Simulation summary

| Crystal | Theory | Remark | Result |
|---|---|---|---|
| Al₂O₃ (100) [C2/m] deposited on CrN (100) [Fm3̄m] | r2SCAN+rVV10 | - | ideal work of separation (W_sep) 2.79 J m⁻²; closest atomic contact across the interface 1.98 Å; interface dipole barrier -0.296 eV |
| MoS₂ (0001) [P6₃/mmc] deposited on InN (112̄0) [P6₃mc] | r2SCAN+rVV10 | - | ideal work of separation (W_sep) 0.468 J m⁻²; closest atomic contact across the interface 2.88 Å; interface dipole barrier -0.262 eV |
| MgF₂ (110) [P4₂/mnm] deposited on CuInO₂ (011̄2) [R3̄m] | r2SCAN+rVV10 | - | ideal work of separation (W_sep) 0.535 J m⁻²; closest atomic contact across the interface 2.21 Å; interface dipole barrier 0.543 eV |
| Pt₃Ge (101) [I4/mcm] deposited on NaBiO₃ (0001) [R3̄] | r2SCAN+rVV10 | this method failed a lab check: work of separation | ideal work of separation (W_sep) 1.65 J m⁻² |
| NbC (100) [Fm3̄m] deposited on NdS (100) [Fm3̄m] | r2SCAN+rVV10 | - | ideal work of separation (W_sep) 1.14 J m⁻²; closest atomic contact across the interface 2.61 Å; work function of NbC minus that of NdS 1.38 eV |
| NaCl (100) [Fm3̄m] deposited on Y₂Si₂O₇ (110) [C2/m] | r2SCAN+rVV10 | - | ideal work of separation (W_sep) 0.568 J m⁻²; closest atomic contact across the interface 2.28 Å; interface dipole barrier -0.585 eV |
| Ag₂SiO₃ (010) [P2₁2₁2₁] deposited on InGaSb₂ (100) [P4̄m2] [zincblende (110)] | r2SCAN+rVV10 | - | ideal work of separation (W_sep) 1.37 J m⁻²; closest atomic contact across the interface 2.04 Å; interface dipole barrier 0.476 eV |
| Pm-3n W(110) on F-43m BN(110) | r2SCAN+rVV10 | this method failed a lab check: work of separation | ideal work of separation (W_sep) 2.98 J m⁻² |
| GaF₃ (0001) [R3̄c] deposited on Ga₂O₃ (0001) [R3̄c], coincidence cell 2 | r2SCAN+rVV10 | - | ideal work of separation (W_sep) 1.78 J m⁻²; closest atomic contact across the interface 1.93 Å; interface dipole barrier 2.26 eV |
| I4/mmm In(110) on F-43m GaP(100) | r2SCAN+rVV10 | this method failed a lab check: work of separation | ideal work of separation (W_sep) 1.42 J m⁻² |
| CaS (100) [Fm3̄m] deposited on InPO₄ (010) [Cmcm] | r2SCAN+rVV10 | - | ideal work of separation (W_sep) 0.725 J m⁻²; closest atomic contact across the interface 2.23 Å; interface dipole barrier -2.00 eV |
| I41/amd TiO2(112) on I4/mmm BaO2(001) | r2SCAN+rVV10 | - | ideal work of separation (W_sep) 0.606 J m⁻²; closest atomic contact across the interface 2.75 Å; interface dipole barrier 0.757 eV |
| P-3m1 TiSe2(0001) on Pm-3m YAg(110) | r2SCAN+rVV10 | - | ideal work of separation (W_sep) 1.94 J m⁻²; closest atomic contact across the interface 2.70 Å; work function of TiSe₂ minus that of YAg 2.12 eV |
| P₂O₅ (100) [Pnma] deposited on Al₂O₃ (011̄2) [R3̄c] | r2SCAN+rVV10 | - | ideal work of separation (W_sep) 0.358 J m⁻²; closest atomic contact across the interface 1.92 Å; interface dipole barrier -0.807 eV |
| PdCoO₂ (0001) [R3̄m] deposited on ZrNi₃ (0001) [P6₃/mmc] | r2SCAN+rVV10 | - | ideal work of separation (W_sep) 4.73 J m⁻²; closest atomic contact across the interface 2.38 Å; work function of PdCoO₂ minus that of ZrNi₃ -0.411 eV |
| WS₂ (0001) [P6₃/mmc] deposited on CdS (111)A [F4̄3m] | r2SCAN+rVV10 | - | ideal work of separation (W_sep) 0.357 J m⁻²; closest atomic contact across the interface 3.17 Å; interface dipole barrier -0.289 eV |
| Fm-3m NaCl(100) on Cm InGa3N4(010) [wurtzite (11-20)] | r2SCAN+rVV10 | - | ideal work of separation (W_sep) 0.992 J m⁻²; closest atomic contact across the interface 2.30 Å; interface dipole barrier -1.53 eV |
| W (110) [Im3̄m] deposited on PtCoO₂ (011̄2) [R3̄m] | r2SCAN+rVV10 | - | ideal work of separation (W_sep) 3.94 J m⁻²; closest atomic contact across the interface 2.00 Å; work function of W minus that of PtCoO₂ 0.0345 eV |
| Fm-3m Rh(111) on P63/mmc Os(0001) | r2SCAN+rVV10 | - | ideal work of separation (W_sep) 6.25 J m⁻²; closest atomic contact across the interface 2.66 Å; work function of Rh minus that of Os -0.284 eV |
| NaH (100) [Fm3̄m] deposited on ZrO₂ (110) [P2₁/c], coincidence cell 2 | r2SCAN+rVV10 | - | ideal work of separation (W_sep) 0.963 J m⁻²; closest atomic contact across the interface 2.03 Å; interface dipole barrier -1.05 eV |
| KF (100) [Fm3̄m] deposited on Bi₂Te₃ (0001) [R3̄m] | r2SCAN+rVV10 | - | ideal work of separation (W_sep) 0.168 J m⁻²; closest atomic contact across the interface 3.61 Å; interface dipole barrier -0.374 eV |
| CdCl₂ (0001) [R3̄m] deposited on WS₂ (0001) [P6₃/mmc] | r2SCAN+rVV10 | - | ideal work of separation (W_sep) 0.241 J m⁻²; closest atomic contact across the interface 3.44 Å; interface dipole barrier -0.0284 eV |
| Al (111) [Fm3̄m] deposited on MgI₂ (011̄1) [P3̄m1], coincidence cell 4 | r2SCAN+rVV10 | this method failed a lab check: work of separation | ideal work of separation (W_sep) 0.277 J m⁻² |
| HfS₂ (0001) [P3̄m1] deposited on PtS (100) [P4₂/mmc] | r2SCAN+rVV10 | - | ideal work of separation (W_sep) 0.919 J m⁻²; closest atomic contact across the interface 2.39 Å; interface dipole barrier 0.399 eV |
| MoB (001) [I4₁/amd] deposited on AgSbF₆ (100) [Ia3̄] | r2SCAN+rVV10 | this method failed a lab check: work of separation | ideal work of separation (W_sep) 0.919 J m⁻² |
| Fm-3m NaBr(110) on P63/mmc GaSe(0001) | r2SCAN+rVV10 | - | ideal work of separation (W_sep) 0.193 J m⁻²; closest atomic contact across the interface 3.37 Å; interface dipole barrier 0.167 eV |
| P4/nmm SrHCl(001) on I4/m Ba2CaWO6(001) | r2SCAN+rVV10 | - | ideal work of separation (W_sep) 0.569 J m⁻²; closest atomic contact across the interface 2.95 Å; interface dipole barrier 1.85 eV |
| Fm-3m LiCl(100) on I4/mcm KInTe2(110) | r2SCAN+rVV10 | - | ideal work of separation (W_sep) 0.189 J m⁻²; closest atomic contact across the interface 3.02 Å; interface dipole barrier 0.250 eV |
| Mg₂Si (111) [Fm3̄m] deposited on NiPS₃ (001) [C2/m] | r2SCAN+rVV10 | - | ideal work of separation (W_sep) 0.527 J m⁻²; closest atomic contact across the interface 2.59 Å; interface dipole barrier -1.59 eV |
| P4/nmm SrHCl(001) on P4/nmm PrOI(001) | r2SCAN+rVV10 | - | ideal work of separation (W_sep) 0.332 J m⁻²; closest atomic contact across the interface 3.70 Å; interface dipole barrier 0.316 eV |
| KTaO₃ (110) [Pm3̄m] deposited on SiB₃ (110) [Imma] | r2SCAN+rVV10 | - | ideal work of separation (W_sep) 1.75 J m⁻²; closest atomic contact across the interface 1.43 Å; interface dipole barrier -0.796 eV |
| MgBe₂N₂ (101̄1) [P3̄m1] deposited on GaAs (100) [F4̄3m] | r2SCAN+rVV10 | - | ideal work of separation (W_sep) 0.639 J m⁻²; closest atomic contact across the interface 2.12 Å; interface dipole barrier -1.50 eV |